Q: What does HSE06 give for the Ge–H complex (Ge_{Si}–H_{i}) in beta-Si3N4 (net spin 1 μB at charge -2 and 0 μB at charge -3, in a metastable form at charge -2) (remark: it has rearranged away from the named sites; one charge is never the lowest (negative U); the pair isn't bound at some charges; such energies were too low in their lab check)?
A: The vertical defect-to-conduction-band transition energy, initial charge -3 is 2.64 eV and the vertical transition energy for radiative hole capture, initial charge state -3 is 3.12 eV.

Task: estimate the DD-RSH-CAM result for Er at the Ta position (Er_{Ta}) in ferroelectric LiTaO3 (space group R3c) (remark: 4f levels left out).
Answer: (+3/+4) CTL above the VBM 1.29 eV, (+3/+4) CTL below the CBM 5.25 eV, (+2/+3) CTL above the VBM 1.95 eV, (+2/+3) CTL below the CBM 4.60 eV, (-1/+2) CTL above the VBM 2.13 eV and (-1/+2) CTL below the CBM 4.41 eV

Q: What does ωB97M-V/C-PCM//B3LYP-D4 give for the reaction of Si(OH)3-OH with the H2PO4⁻ ion in water that breaks the Si-O bond (3 further explicit waters, etchant at 1 mol/L, associative path) (remark: this method missed its lab check; the change with temperature is unreliable)?
A: The log10 of the reaction rate per bond in 1/s from the Eyring equation at 160 °C with 1 M etchant is 2.7.

Task: estimate the r²SCAN+rVV10 result for the reaction Si-O + HCl → Si-Cl + H-O of one molecule with one Si-O bond in MgSiO3 (amorphous) (at one 1.73 Å bond picked as typical, with the attacked Si bonded to 4 O, and the leaving O to 2 Si and 1 Mg at angles of 120° and 132° to the bond, in the product) (remark: a learned potential made the glass; other bonds change too; the molecule falls apart with no barrier).
Answer: interatomic distance from the attacked Si center to the leaving-group O 3.14 Å, d(Si–Cl) between the attacked atom and the Cl from the molecule 2.14 Å, Cl(molecule)–H(transferred) distance 1.93 Å and d(O_leaving–H_transferred) 0.97 Å

Q: What does RPBE//r²SCAN+rVV10 give for the reaction O-H* + O-AlMe(OiPr)* → (O)2Al(OiPr)* + CH4 (later ligand exchange; following O-H* + AlMe2(OiPr) → O-AlMe(OiPr)* + CH4; the grafted Al is bonded to one O and one OH of the surface) on α-cristobalite SiO2(101) slab with 4.9 single Si–OH groups per square nanometer of surface (1.63 nm² cell) (remark: r2SCAN+rVV10 missed its lab check on barriers)?
A: The barrier height ΔE‡ is 0.79 eV and the E_a,rev (from adsorbed products) is 1.55 eV.

Q: What does HSE06 on r²SCAN geometries give for one Ir atom incorporated in the a-SiC:H network with 42% H (charge -1, Fermi level at mid-gap, mean over cells' lowest sites) (remark: not checked against measurements; the glass is a bond-switching model)?
A: The solution energy relative to a free Ir atom is -5.79 eV.

Q: What does HSE06 give for the Cl_O defect in a-Ga-Zn-O (Ga/Zn = 5/1) (at an O site originally bonded to Ga at 1.81 Å, Ga at 1.92 Å, Zn at 2.02 Å, Fermi level at the conduction band minimum, against ½Cl2 and ½O2) (remark: a learned potential made the glass; not checked against measurements; one site in one model; the ion has left its site, so it's more like an interstitial near a neutral vacancy; includes a lasting rearrangement of the glass)?
A: The E_f (q = -1) is 3.16 eV.

Task: estimate the binary-encounter-Bethe (BEB) theory on G0W0 levels//ωB97X-D3(BJ) result for gaseous MnCp(CO)(SMe2) (name: carbonyl(cyclopentadienyl)(dimethyl sulfide)manganese) (remark: not checked against measurements).
Answer: electron-impact ionisation rate coefficient for Maxwellian electrons at kT = 2 eV 1.9e-15 m³/s, electron-impact ionisation rate coefficient for Maxwellian electrons at kT = 3 eV 1e-14 m³/s, electron-impact ionisation rate coefficient for Maxwellian electrons at kT = 5 eV 5e-14 m³/s and electron-impact ionisation rate coefficient for Maxwellian electrons at kT = 10 eV 2.3e-13 m³/s